Simulation summary

Within PBEsol, Pb$_2$SeSn$_2$Te$_3$ in No. 65 (at p = 1 GPa) is found to have a volume of 30.5 Å³ per atom.